Computed values

| Formula | Symmetry | Case | Method | Remark | Result |
|---|---|---|---|---|---|
| bond-breaking step that turns adsorbed AlH(CH₃)₂F into adsorbed Al(CH₃)₂F plus hydrogen adatom on Al/Ru-terminated RuAl(110) | - | - | r2SCAN+rVV10//rev-vdW-DF2 | this method puts whole depositions too far uphill; the slab's lower magnetic state isn't used | ΔrE for separately adsorbed species -0.68 eV |
| amorphous solid Co₂₀Si₈₀ | - | melt-quench structure, spins initialised parallel | r2SCAN on PBEsol geometries | not fully relaxed; this functional tends to overestimate metals' moments; a learned potential made the glass | Fermi-level density of states 0.31 states/(eV atom) |
| amorphous In-Ga-Zn-O (In:Ga:Zn = 4:2:3) | - | metal with a share of the trapped electrons at an O vacancy (charge 0) | LAK ΔSCF on r2SCAN geometries | not checked against measurements; a learned potential made the glass; some sites may ionize in a larger cell | mean Ga 2p core-level binding-energy shift over 11 Ga sites (relative to the Ga mean in the defect-free film) -0.37 eV; lowest shift in Ga 2p core-electron binding energy (ΔCEBE) among 11 gallium sites, measured from the gallium mean in the defect-free film -0.72 eV; Ga 2p BE shift vs. the defect-free film's Ga mean (highest of 11 sites occupied by Ga) -0.07 eV; Ga 2p binding energy shift scatter (1σ, 11 sites where the selected atom is Ga) 0.22 eV |
| reaction Al(N(CH3)2)3* → Al(N(CH3)2)2* + N(CH3)2* on Al/Ni-terminated NiAl(110) precovered with 1.2 iPr-amd per nm² | - | 1.64 nm² cell, iPr-amd: N,N'-diisopropylacetamidinate | harmonic transition-state theory on rev-vdW-DF2 | this method missed its lab check on clean surfaces' barriers; may be too fast, as any rise to the separated fragments isn't counted | base-10 logarithm of the forward reaction rate constant in s⁻¹ at 200 °C 4.7; base-10 logarithm of the forward reaction rate constant in s⁻¹ at 300 °C 6.2; base-10 logarithm of the forward reaction rate constant in s⁻¹ at 400 °C 7.3 |
| gas-phase protolysis Ti(N(CH3)2)3Cp + HCOOH → Ti(N(CH3)2)2(HCOO)Cp + HN(CH3)2 | - | - | r2SCAN-D4//ωB97X-D3(BJ) | the same calculation in ωB97M-V missed its lab check on activation energies; a lower saddle may exist | TS enthalpy at 298 K relative to separated reactants (singlet pathway, step 1 of 2) -58.4 kJ/mol |
| Nb monomer on the bare WC(0001) surface with W termination | - | - | transition-state theory on r2SCAN+rVV10 | this method missed its lab check on barriers | per-path rate constant for hopping in the lowest-barrier direction at 25 °C 530000 s⁻¹; per-path rate constant for hopping in the lowest-barrier direction at 100 °C 1.2e+07 s⁻¹; per-path rate constant for hopping in the lowest-barrier direction at 250 °C 4.2e+08 s⁻¹; per-path rate constant for hopping in the lowest-barrier direction at 400 °C 3.1e+09 s⁻¹ |
| an In vacancy near the interface of Al2O3 on cation-terminated In0.5Ga0.5As(001) | - | 9.3 Å into the In0.5Ga0.5As from interface 2, the lower cation-terminated (001) face of In0.5Ga0.5As against Al2O3, at a site bonded to 4 As | HSE06 | one site in one model; the defect moves or rebonds away from this site; this method missed its lab check; includes rebonding | configuration coordinate displacement ΔQ for the +3/+1 transition 34.6 amu^½ Å |
| 4H-SiC | - | (As_Si + Be_Si) complex, 4H polytype, charge 0, spin 1/2, on the hexagonal site of Si and the quasi-cubic site of Si, about C1 symmetry, nucleus: C with 3 Si at 1.86 Å, with the most spin | HSE06 | - | A_iso(¹³C) 69.7 MHz; ¹³C anisotropic hyperfine parameter b (A∥ = a + 2b) 52.1 MHz; spin-up minus spin-down electron count in the atom's Voronoi cell 0.569 electrons; net s-electron spin within the atom's projector augmented-wave sphere 0.020 electrons; l = 1 component of the spin population in the atom's PAW sphere 0.295 electrons |
| m-HfO₂(1̄11), bare before treatment, with S on O sites at 0.8 nm⁻² | - | recoil ejection of S from the surface, 8.819 eV S recoil perpendicular to and away from the surface, outermost site, 3 S–Hf surface bonds, cell area 1.31 nm², 0 K, one run | r2SCAN molecular dynamics | - | peak restoring force on S 4.22 eV/Å; S rise at F_max 1.07 Å; off-normal flight angle at the point of S escape 12 °; E∥ of S as it clears the surface 0.03 eV; lattice kinetic energy as the departing S atom clears the slab 0.21 eV; maximum atomic displacement in the slab as the S atom clears the surface 0.17 Å |
| polar orthorhombic HfO₂ (space group 29) with cation-site La at 6.25% and compensating O vacancies on 1.56% of the O sublattice | - | film constrained in plane to the (001) net of the polar phase, biaxially strained by 0%, own lowest-energy orientation, alloy modeled by one Hf₃₀La₂O₆₃ SQS | PBEsol | not checked against measurements | energy relative to the polar orthorhombic Pca2_1 film 0.0 meV per formula unit |
| splitting of the silicon model compound SiH(SiH₃)₂-SiH₃ at the Si-Si bond by the F⁻ anion in water | - | 2 added explicit waters, c(etchant) = 1 mol/L, along the associative path | DLPNO-CCSD(T)/CBS//B3LYP-D4 plus ωB97M-V/SMD solvation | this method missed its lab check | free energy of the product complex with respect to the isolated reactants at 25 °C -16.0 kJ/mol |
| MoO₂Cl₂ on fluorinated h-La₂O₃(0001) (15.0 F/nm²) | - | molecularly adsorbed at 0.83 per nm² | r2SCAN+rVV10 | not checked against measurements; one of several forms of this termination; the surface is metastable, as it has a lower form | binding energy to the surface (negative if bound) -1.10 eV |
| diamond(100)-(2×1):F, one F on each dimer atom | - | etch step F(g) → F (on the site's own C), with the surface's C-C parted (the first reaction of F• near the C-C back bond of (*C)2(*CF)CF), surface area of 1.01 nm² per cell | rev-vdW-DF2//r2SCAN+rVV10 | not checked against measurements | adsorption energy E_ads prior to reaction, with negative values for exothermic adsorption -0.16 eV; energy of the product relative to the separated reactants 1.17 eV |
| amorphous In-Zn-O with In:Zn = 1:2 | - | Zn atom (bonded to 4 O; 3.07 Å from the defect) at interstitial H (charge -1; as a hydroxyl; nearest metals Zn at 2.7 Å, In at 2.7 Å, Zn at 2.8 Å, Zn at 3.1 Å and Zn at 3.1 Å) | r2SCAN | such values missed their lab check; a learned potential made the glass; it may ionize in a larger cell; metals trap two of the electrons, and in HSE06 such forms are almost never as stable as charge +1; includes a lasting rearrangement of the glass | ⁶⁷Zn quadrupolar coupling constant C_Q -27.4 MHz; electric field gradient asymmetry parameter 0.87 |
| MFM capacitor at V = 0 (film: Pca21 Hf₀.₅Zr₀.₅O₂ (001), both electrodes: Mo (110)) | - | 8 cation planes thick, ordered alloy, bcc Mo strained to fit the film, abrupt single-domain model, polarization counted from cubic fluorite, with 1/2 O removed for each outermost cation at its top interface, polarized toward the top interface | TASK on r2SCAN+rVV10 geometries | not checked against measurements | out-of-plane electric field in the film (negative when opposite to the polarization) -3.2 MV/cm |
| aqueous oxidation of the Si-Si bond of SiH2(NH2)-SiH3 (a cluster model of silicon-rich nitride) by peracetic acid | - | explicit solvation by 3 extra waters, 1 molar etchant, oxidation in more than one elementary step | ωB97M-V/SMD//B3LYP-D4 | this method missed its lab check; probably overstates the barrier, as another protonated group would leave first | gas-phase electronic term ΔE‡_gas of the Gibbs energy of activation at 25 °C 24.8 kJ/mol; continuum solvation contribution to the Gibbs energy of activation at 25 °C 23.4 kJ/mol; zero-point vibrational energy (ZPVE) contribution to the Gibbs energy of activation at 25 °C -3.7 kJ/mol; thermal enthalpy contribution to ΔG‡ at 25 °C -0.6 kJ/mol; contribution of the entropy of activation to ΔG‡ at 25 °C (−TΔS‡) 1.2 kJ/mol |
| beta-Si₃N₄ | - | (Si_N + Si_N) complex, lowest-energy configuration for each charge state | HSE06 | not checked against measurements | relaxation volume ΔV_rel of the -2 charge state, Fermi energy at the valence band edge 22.0 Å3; relaxation volume at charge -2, Fermi level at the bottom of the conduction band 17.6 Å3; change in formation energy per unit tensile biaxial strain in the (001) plane for charge state -2 with the Fermi level at the valence band maximum -477 meV/%; strain derivative of the defect formation energy for uniaxial stress along [100] (tensile strain positive), charge state -2, EF at the VBM, minimum over defect orientations -383 meV/%; maximum strain derivative of the defect formation energy over orientations, uniaxial tension along [100], charge state -2, Fermi level at the VBM 173 meV/% |
| amorphous In-Ga-Zn-O (In:Ga:Zn = 1:3:6) | - | Ga atom (bonded to 4 O; 3.34 Å from the defect) at an O vacancy (charge +2; the missing O was bonded to 1 In and 3 Zn; nearest metals Zn at 2.0 Å, Zn at 2.0 Å, In at 2.4 Å, Zn at 2.5 Å and Zn at 2.9 Å) | r2SCAN | not checked against measurements; a learned potential made the glass; without the cell's charged background, about 0.2 eV higher per unit of positive charge; with the core hole its sign may differ | initial-state Ga 1s binding energy relative to the average for gallium in the defect-free film -0.31 eV; initial-state ΔBE(Ga 1s) vs. the same atom without the defect 0.04 eV |
| amorphous Ga-Zn oxide (Ga:Zn = 1:5) | - | O atom (bonded to 2 Ga and 1 Zn; 3.62 Å from the defect) at interstitial H (charge -1; as H on metal; nearest metals Zn at 1.6 Å, Zn at 1.7 Å, Zn at 3.1 Å, Zn at 3.5 Å and Ga at 3.5 Å) | r2SCAN | such values missed their lab check; a learned potential made the glass; usually not the lowest form at this charge; includes a lasting rearrangement of the glass | ¹⁷O quadrupole coupling C_Q (eQV_zz/h) 5.22 MHz; electric field gradient asymmetry parameter 0.60 |
| amorphous In-Zn-O with In:Zn = 1:3 | - | O atom (bonded to 1 In and 3 Zn; 3.35 Å from the defect) at interstitial H (charge +1; as a hydroxyl; nearest metals Zn at 2.4 Å, Zn at 2.5 Å, Zn at 2.7 Å, In at 2.8 Å and Zn at 3.0 Å) | HSE06 on r2SCAN geometries | such values missed their lab check; a learned potential made the glass | ¹⁷O quadrupole coupling C_Q (eQV_zz/h) -1.46 MHz |
| amorphous SiO₂ with a surface OH density of 4.1 nm⁻² | - | N atom (in C2H8NSi; bonded to H, C and Si; accepting an H bond from O) of the adsorbed product of the step O-SiH2(NEt2)* → O-SiH2(NHEt)* + CH2=CH2 (earlier: SiH2(NEt2)2 binds at O-H and loses NEt2 as HNEt2), surface concentration Γ = 0.69 nm⁻² | r2SCAN ΔSCF on r2SCAN+rVV10 geometries | its lab check passed, but had no case like this; one small patch, and a learned potential made the glass; the surface is metastable, as it has a lower form; the product may have lower forms | BE(N 1s) relative to E_vac of the surface prior to adsorption (single-line experimental calibration) 404.50 eV |
| substitutional Ge at the Ti site 0.2 Å below the Si/Ti-terminated Ti₅Si₃(0001) surface | - | - | RPBE on rescaled rev-vdW-DF2 geometries | the same calculation in rev-vdW-DF2 missed its lab check on pure metals; a whole plane shifted sideways, so it may depend on the slab's size | Ge-for-Ti substitution energy vs. solid germanium and titanium 0.34 eV; energy of segregation from the corresponding site 5.1 Å deep to this site (negative if favorable) -2.07 eV |
| polar orthorhombic Hf₀.₂₅Zr₀.₇₅O₂ (space group 29) with cation-site Mg at 6.25% and compensating O vacancies on 3.12% of the O sublattice | - | fully relaxed, single Zr₂₃Hf₇Mg₂O₆₂ SQS | HSE06 | not checked against measurements | polycrystalline bulk modulus in the Hill approximation 202 GPa; VRH shear modulus 97 GPa |
| Si2N2O | Cmc21 | Al on Si's site next to P on Si's site, charge -1, spin 1/2, about C1 symmetry, nucleus: Al with 1 O at 1.78 Å and 3 N at 1.82 to 1.84 Å, part of the defect, 2.9 Å from the atom with the most spin | HSE06 | this charge is never the stable one; the isotropic part lacks core polarization | isotropic ²⁷Al HFCC -9.88 MHz; ²⁷Al dipolar hyperfine coupling b (A∥ = a_iso + 2b) 0.34 MHz |
| rearranged form of bare β-Ga2O3(010), then modified (O replaced by 2 F: 0.7 per nm²) | - | recoil ejection of GaF from the surface, 16.23 eV outward normal kick, whole GaF moiety with shared ligands, anchored by 3 Ga-O and 1 F-Ga bonds, Ga 0.53 Å below the highest atom, 1.37 nm² cell, 0 K, 1 trajectory | r2SCAN molecular dynamics | - | mag. moment on the GaF (atomic spheres, 9.01 fs) 0.00 μB; mag. moment on the GaF (atomic spheres, 19.04 fs) 0.00 μB; mag. moment on the GaF (atomic spheres, 29.08 fs) 0.17 μB; mag. moment on the GaF (atomic spheres, 41.99 fs) 0.34 μB; mag. moment on the GaF (atomic spheres, 55.82 fs) 0.42 μB; mag. moment on the GaF (atomic spheres, 71.67 fs) 0.36 μB |
| additional hafnium atom in the amorphous W₅₀Si₂₀N₃₀ matrix | - | initially placed in the largest voids and relaxed, averaged over sites | r2SCAN | this method missed its lab check; a learned potential made the glass; other atoms move most in some hops; some hops end in hardly any well; the glass settled further at some sites; some hops don't start from their lowest state; single hops understate the barrier to diffusion | lowest hopping barrier (single jump) 1.81 eV; insertion energy at the transition state of the easiest hop, with respect to bulk Hf 0.05 eV |
| IrSi | Pnma | (001) surface, MnP-type structure, axes b < a < c, 18.8 Å slab, relaxed in the 1×1 cell, cut between atomic planes 0.79 Å apart, with Si outermost on both sides, for the Ir atom 1.23 Å below the outermost atom | r2SCAN | r2SCAN probably overstates the clean faces' magnetism | atomic displacement along the outward surface normal from the bulk-truncated position 0.02 Å; in-plane displacement from the bulk position 0.03 Å; QTAIM atomic charge -1.02 e; minimum Ir-Si distance 2.39 Å |
| interstitially dissolved oxygen just under the stepped (211) face of iridium | - | most stable subsurface site within 2.15 Å of the surface, 1.4 O per nm² | BEEF-vdW on rescaled rev-vdW-DF2 geometries | the same calculation in rev-vdW-DF2 missed its lab check on pure metals | E_abs (O reference: H₂O(g) − H₂(g), exothermic if < 0) 3.82 eV; energy relative to the O adatom 3.91 eV |
| aqueous conversion of [Pb(C2H4NO2)(OH)(H2O)] (distorted seesaw, singlet, ligand bound by 1 amine N and 1 carboxyl O) to [Pb(C2H4NO2)(OH)] (trigonal pyramidal, singlet, ligand bound by 1 amine N and 1 carboxyl O) | - | balanced by liquid water; ligand, in any protonation state: glycinate | ωB97M-V/SMD//B3LYP-D4 with no outer waters | not checked against measurements | standard Gibbs energy change at 25 °C -4.3 kJ/mol |
| Si₃N₄ on the polar planes of GaN | - | Si atom (bonded to 3 N at 1.73 to 1.80 Å; 1.7 Å from the defect's centre; 4.5 Å into the amorphous Si3N4 from the interface at the Ga face (0001) of GaN) at an N vacancy (charge 0; spin moment 1 μB; 3.4 Å into the amorphous Si3N4 from the interface at the Ga face (0001) of GaN) in a stack | PBEsol ΔSCF on HSE06 geometries | atoms' shifts narrowly missed their lab check; one small model of the interface; the mean of any spin-split line; the frozen core made Si's shifts 12% too large in test molecules | Si 2p binding energy shift with respect to the same atom without the defect -0.80 eV |
| amorphous Ga-Zn-O with Ga:Zn = 1:1 | - | Zn atom (neighbours O at 1.94, 1.95 and 2.15 Å; H at 1.62 Å; nearest metal Zn at 2.78 Å; 1.62 Å from the defect) at an O vacancy with one H 2.2 Å away (charge -1; as H on metal; the missing O was bonded to 2 Ga and 2 Zn; the metals nearest to the vacant site are Ga at 1.4 Å, Ga at 1.6 Å, Zn at 2.1 Å, Zn at 2.6 Å and Zn at 2.7 Å) | HSE06 on r2SCAN geometries | such values missed their lab check; a learned potential made the glass; metals trap two of the electrons | ⁶⁷Zn quadrupolar coupling constant C_Q 29.1 MHz; electric field gradient asymmetry parameter 0.22 |
| polar orthorhombic (Pca21) HfO₂ with Y on 3.12% of the cation sites and H on 1.56% of the anion sites | - | cell relaxed to zero stress, single Hf₃₁YO₆₃H SQS, all units switched together through Pbcm, oxygen penetrating the cation planes | PBEsol | the same calculation in r2SCAN+rVV10 missed its lab check; real films switch at far lower fields | homogeneous-switching coercive field from the path's steepest slope, forward 17.5 MV/cm; backward intrinsic coercive field (maximum-slope estimate from the switching path) 17.6 MV/cm |